With DFT (PBE), we obtain for a (110)-oriented surface of Co (cobalt metal) in Fm-3m (t_film = 7.5 Å) a total magnetic moment per atom of 1.70 μB per atom.

Calculations on a (110)-oriented surface of tetrataenite (FeNi) (t_film = 3.5 Å) with DFT (PBE) yield a total magnetic moment per atom of 1.82 μB per atom.

Calculations on L10 NiPt(110) (t_film = 9.6 Å) with DFT (PBE) yield a total magnetic moment per atom of 0.56 μB per atom.